Simulation summary

Formula	Space group	experiment	Method	Calculated density [g/cm³]	Average nearest-neighbor distance ⟨d_NN⟩ [Å]	Unit cell dimension a [Å]	c [Å]	⟨d⟩ from the Ti site to its 6 NNs [Å]
TiCdO₃	R32, rhombohedral	TiCdO3 (perovskite type, Pnma): density 6.33 g/cm³ (X-ray cell volume)	DFT-PBEsol	5.871	2.008	5.431	13.84	1.979